Computed values

| compound | symmetry | system | theory | remark | result |
|---|---|---|---|---|---|
| trigonal Pb2GeTeSe2 | P3m1 | - | r2SCAN+rVV10 | - | formation enthalpy -0.43 eV atom⁻¹ |
| Ca2Si | Fm-3m | (331) surface | r2SCAN meta-GGA | - | E_surf 0.71 J m-2 |
| NbVC | P3m1 | - | r2SCAN meta-GGA | - | ħω_p (r²SCAN) 2.78 eV; electrical resistivity of a square nanowire 8 nm wide at 300 K (r2SCAN) 53.2 μΩ-cm; phonon contribution to the resistivity at 77 K (Ziman formula, r2SCAN meta-GGA) 2.83 μΩ-cm; r2SCAN Drude scattering time τ at 300 K 22.0 fs; r2SCAN relative temperature coefficient of the electron-phonon resistivity, d(ln ρ)/dT, at 300 K 0.421 % per K; r2SCAN electrical resistivity anisotropy ratio (max/min) 1.23 |
| MnCuZnGa | Pmmm | - | r2SCAN meta-GGA | - | volume per atom 13.4 Å^3/atom |
| Th6Mn23 | Fm-3m | - | r2SCAN meta-GGA | - | ρ_calc 8.30 g cm⁻³; signed distance to the hull of all other phases (positive above) -14 meV per atom; crystal binding energy relative to isolated atoms 3.83 eV atom⁻¹; DOS at the Fermi level 0.55 per eV per atom |
| HgZnGe2As4 | I-4 | - | r2SCAN+rVV10 | without scattering by electrons | r2SCAN-BTE κ_l ∥ a at 300 K 4.87 W m⁻¹ K⁻¹; BTE-calculated b-direction phonon thermal conductivity κ_ph at 300 K in r2SCAN 4.87 W m⁻¹ K⁻¹; κ_ph ∥ c (300 K, BTE, r2SCAN) 4.31 W m⁻¹ K⁻¹; isotope-pure κ_ph at T = 300 K, averaged over directions (BTE, r2SCAN) 4.75 W m⁻¹ K⁻¹; max. principal κ_L (300 K, BTE, r2SCAN) 4.87 W m⁻¹ K⁻¹ |
| hexagonal Ta2N | P-31m | - | phonons alone in r2SCAN, at 300 K | - | electronic mean free path ℓ at T = 300 K calculated with r²SCAN 6.1 nm |
| Sr3Ni7N4 | Immm | - | r2SCAN+DMFT at 600 K with no U on the anions, paramagnetic, from the conductivity under 0.5 eV | - | DMFT plasma energy from the partial conductivity sum rule with a cutoff of 0.5 eV 2.94 eV |
| orthorhombic ThRhCd2 (023) surface | Cmcm | - | r2SCAN meta-GGA | - | vacuum work function 3.57 eV |
| tetragonal HfAu | P4/mmm | - | r2SCAN meta-GGA | - | ρ_calc 16.07 g cm⁻³; signed distance to the hull of all other phases (positive above) 150 meV per atom; crystal binding energy relative to isolated atoms 5.33 eV atom⁻¹; DOS at the Fermi level 0.86 per eV per atom |
| tetragonal Ti9SnO20 | I-4 | element: O | HSE06, with a core hole | - | difference between the highest and lowest site-resolved oxygen 1s binding energies in HSE06 0.19 eV |
| CoNiPt2 | P4/mmm | - | GGA-PBEsol | - | mean spin polarisation of the phonon-limited current 73 %; maximum spin polarization of the phonon-limited current over all directions 79 %; magnitude of the average transport spin polarization (electron–phonon scattering only) 73 %; lowest principal resistivity ρ_min at 300 K (phonon scattering only) 3.89 μΩ-cm |